Simulation summary

Within DFT (PBEsol), the Co₃Se₄ (001) surface (C2/m, monoclinic) (slab thickness = 15.8 Å) is found to have a D(E) averaged from about 0.2 eV below to about 0.2 eV above EF of 0.829 states/eV per atom, a spin polarisation in the vicinity of the Fermi level of -5.74 % and a maximum site-projected spin moment of 0.519 μB.
Within rev-vdW-DF2, a nanosheet of WMo₃O₁₂ (Cm, monoclinic) (1 ML) (remark: doubtful) is found to have an ionisation energy of 8.76 eV.
Within PW91, the Li₂TaSbO₆ (11-20) surface (R-3, rhombohedral) (slab thickness = 5.2 Å) (remark: doubtful: it includes the strain energy of another functional's geometry) is found to have an E_surf of 0.94 J/m^2.
GaAlNAs (P3m1, trigonal) was studied in PBE+D3(BJ), where its calculated E_gap equals 0.00 eV.
Ta₃AlCN₃ (Pmm2, orthorhombic) was studied in DFT (PBEsol), where its D(E) averaged from about 0.4 eV below to about 0.4 eV above EF equals 0.284 states/eV per atom.
A nanosheet of CrAsBr (P3m1, trigonal) (1 ML) was studied in rev-vdW-DF2, where its ⟨dNN⟩ equals 2.478 Å, its distance between the outermost atomic planes equals 2.744 Å and its lattice parameter along the a axis equals 3.656 Å.
A nanosheet of HfSeS (P3m1, trigonal) (3 layers thick) was studied in HSE06@PBE (remark: doubtful), where its ionisation energy equals 6.06 eV.
Within DFT (PBEsol), In at the W position (site 1 of 2) in MoWN₂ (P3m1, trigonal) (1/8 substitution) is found to have a lattice parameter along the a axis of 2.851 Å, a unit-cell parameter c of 11.44 Å, an average distance from the dopant site to its 6 nearest neighbors of 2.271 Å and a ΔV_atom/V_atom of 1.343 %.